With DFT-PBEsol, we obtain for Ag₂ZnGeS₃Te in Cm an atomic volume of 22.7 Å³/atom.
With vdW-DF2, we obtain for Hf₃Zr₂SSe₉ in P3m1 an atomic volume of 27.9 Å³/atom.